(101) surface of α-cristobalite SiO2 with 4.9 Q³ silanols/nm², band of the O-H stretch of weakly hydrogen-bonded OH bonded to Si (the higher in wavenumber of 2 such; 4 modes per cell) at the reacting site after the step O-MoOCl3* + H2O → O-MoOCl2(OH)* + HCl (earlier: MoOCl4 binds at O-H and loses Cl as HCl), slab model with a cell area of 1.6 nm² by r²SCAN+rVV10 (remark: not checked against measurements; the product may have lower forms) => infrared intensity (per cell, field normal to the surface) 40 km/mol